DFT results

## interface between Rh2Si and Si(001), with segregated Ge
r2SCAN with HSE06 band edges results
remark: this method failed its lab check
barrier height ΦBn: 0.63 eV
barrier height ΦBp: 0.49 eV

## substitutional S on the Si site at the MoSi2(001)/Si(110) interface, 1.59×10¹⁴ per cm²
HSE06 results
remark: the contact is strongly strained; the reference site may not be converged; an idealized interface; the same calculation in r2SCAN failed its lab check
segregation energy from bulk Si: -2.16 eV
dopant energy at the interface relative to that in bulk MoSi2: -1.80 eV
ΔE for impurity transfer (bulk Si → bulk MoSi2): -0.37 eV

## Ca2Si(100)/LaOCl(001)
r2SCAN+rVV10 with HSE06 band edges results
band offset VBM(film) − VBM(substrate): 5.40 eV
band offset CBM(film) − CBM(substrate): 0.47 eV

## Fm-3m LaP(100) on Fm-3m Na2Te(111)
r2SCAN+rVV10 results
separation work: 0.58 J/m²
shortest interatomic distance across the interface: 2.80 Å
interfacial dipole: 0.75 eV

## Se substituting for Ge at the NiGe(001)/Ge(001) interface, 1.03×10¹⁴ per cm²
r²SCAN results
remark: a nearly equal site gives another shift; the contact is strongly strained; the reference site may not be converged; an idealized interface; this method failed its lab check
segregation energy from bulk Ge: -2.00 eV
dopant energy at the interface relative to that in bulk NiGe: -0.96 eV
ΔE for impurity transfer (bulk Ge → bulk NiGe): -1.04 eV

## TaN(10-10) (P-6m2)/NaHF2(01-12) stack
r2SCAN+rVV10 with HSE06 band edges results
remark: this method failed a lab check: a barrier's change between two metals on one substrate
barrier height ΦBn: 3.85 eV
barrier height ΦBp: 5.57 eV

## BeTe(110) on an AgInS2(110) substrate, fit 2
r2SCAN+rVV10 results
separation work: 0.41 J/m²
shortest interatomic distance across the interface: 2.04 Å
interfacial dipole: -0.55 eV

## interface between Hf3Ge2 and 3C-SiC(001)
r²SCAN results
interfacial energy: 1.65 J/m²

## Ti5Al2C3(0001) on a TiO2(112) (I4_1/amd) substrate
r2SCAN+rVV10 results
shortest interatomic distance across the interface: 2.04 Å
interfacial dipole: -0.76 eV

## tin replacing silicon at the interface between CoSi2(001) and Si(001), with half a layer of cobalt, 1.69×10¹⁴ per cm²
r²SCAN results
remark: an idealized interface; this method failed its lab check
ΦBn: 0.55 eV
ΦBp: 0.23 eV

## CoSn2(110)/rhombohedral InSe(0001) stack
r2SCAN+rVV10 with HSE06 band edges results
remark: this method failed a lab check: a barrier's change between two metals on one substrate
barrier height ΦBn: -0.01 eV
barrier height ΦBp: 1.13 eV

## β-In0.5Ga1.5O3/β-In0.25Ga1.75O3 on β-In0.5Ga1.5O3(−201)
a dielectric-dependent hybrid+SOC results
remark: this method failed a lab check: barrier for holes
band offset VBM(first layer) − VBM(second layer): 0.119 eV

## interface between Ga and GaP(001)
r²SCAN results
interfacial energy: 0.77 J/m²

## Si_Ga at the Pt(311)/GaN(10-10) interface, 2.02×10¹⁴ per cm²
r²SCAN results
remark: a lone dopant may differ; an idealized interface; this method failed its lab check on Si and Ge
ΔSBH for electrons (doped − undoped): -0.62 eV

## BaSn0.75Zr0.25O3/Bi0.5Y0.5InO3 interface, strained to La0.5Y0.5InO3 (001)
a dielectric-dependent hybrid+SOC results
band offset VBM(first layer) − VBM(second layer): -1.581 eV
calculated band gap of the first layer: 4.949 eV
calculated band gap of the second layer: 4.181 eV

## Si0.1Sn0.9O2/InGaAs2 gate stack
dielectric-dependent PBE0 results
remark: a learned potential made the glass; this method failed its lab check
calculated energy gap of the insulator: 3.471 eV

## film of Ga(010) on diamond-type C(111)
r2SCAN+rVV10 results
interlayer distance at the interface: 1.94 Å

## film of Ir(001) on quartz-type GeO2(0001)
r2SCAN+rVV10 results
remark: this method failed a lab check: a work of adhesion's change between two substrates
ideal work of separation (W_sep): 0.45 J/m²
W_adh (upper limit 2 × metal surface energy): 0.45 J/m²
contact angle θ: 151 deg

## Ti host with V solute at T = 600 K
r²SCAN results
grain-boundary segregation free energy ΔG_seg: -0.305 eV
solute segregation energy at the strongest trapping site: -0.448 eV
change in crystal volume due to one solute atom: -2.338 Å^3

## film of crystalline Ir3Os on ZrO2
r2SCAN with HSE06 band edges results
remark: a learned potential made the glass; doubtful
barrier height ΦBp: 3.07 eV

## β-Ga2O3/β-Al0.5In0.25Ga1.25O3 on β-Al0.5In0.25Ga1.25O3(010)
a dielectric-dependent hybrid+SOC results
band offset CBM(second layer) − CBM(first layer): 0.234 eV
calculated band gap of the first layer: 4.993 eV
calculated band gap of the second layer: 5.135 eV

## P-4m2 CdZnTe2(100) [zincblende (110)] on P42/mnm MgSb2O6(100)
r2SCAN+rVV10 with HSE06 band edges results
band offset VBM(film) − VBM(substrate): 2.89 eV
band offset CBM(film) − CBM(substrate): 1.15 eV

## CeO2(110) on a Ca3WO6(010) substrate
r2SCAN+rVV10 results
separation work: 1.50 J/m²
shortest interatomic distance across the interface: 2.19 Å
interfacial dipole: -1.43 eV

## hexagonal MoS2(0001)/SrIn2P2(0001)
r2SCAN+rVV10 with HSE06 band edges results
band offset VBM(film) − VBM(substrate): -0.37 eV
band offset CBM(film) − CBM(substrate): 0.08 eV